Simulation summary

Crystal & Space group & Case & Method & Remark & ΔE$_{sub}$ [eV] \\
\hline
Br5 Cs2 S1 W1 & I4mm & $\mathrm{P_{S}}$, on 1 of 4 sublattice sites & PBEsol & - & 1.40 \\
Ru1 V11 & C2/m & $\mathrm{Ti_{V}}$ (site 1 of 5), on 1 of 22 sublattice sites & PBEsol & - & 0.33 \\
RbBeCl3 & C2/m & Br substituting for Cl (4-fold site), 1 in 18 & r2SCAN & - & 0.51 \\
As7 Ga6 In1 & Imm2 & $\mathrm{Sb_{As}}$ (site 4 of 4), on 1 of 14 sublattice sites & HSE06 & doubtful: it includes the strain energy of another functional's geometry & 0.56 \\
Nb5 Se4 & I4/m & $\mathrm{Bi_{Nb}}$ (7-fold site), on 1 of 15 sublattice sites & SG4 & - & 3.61 \\
Cu7Ge & Fm-3m & Bi substituting for Ge, 1 in 4 & r²SCAN+SOC & doubtful & 1.85 \\
Hf3 S7 Se1 Ta1 & P3m1 & $\mathrm{Br_{S}}$ (site 4 of 7), on 1 of 28 sublattice sites & PET-OMat-S (machine-learned potential) & doubtful: it includes the strain energy of another functional's geometry & -0.51 \\
Al1 Hf5 Sn2 & C2/c & $\mathrm{Ti_{Hf}}$ (15-fold site), on 1 of 20 sublattice sites & HSE06 & - & 0.30 \\
calcium oxide & - & $\mathrm{Au_{Ca}}$, on 1 of 16 sublattice sites & r2SCAN & - & 7.39 \\
Cs4 Fe2 O5 & C2/c & $\mathrm{Ge_{Fe}}$, on 1 of 8 sublattice sites & HSE06 & not the ground state; doubtful: it includes the strain energy of another functional's geometry & -0.23 \\
Al5 Nb1 Rh4 & P4/mmm & $\mathrm{Hf_{Nb}}$, on 1 of 4 sublattice sites & PBEsol & - & -0.36 \\
zinc blende cadmium selenide & F$\bar{4}$3m & $\mathrm{Au_{Cd}}$, on 1 of 16 sublattice sites & HSE06 & doubtful: it includes the strain energy of another functional's geometry & 2.72 \\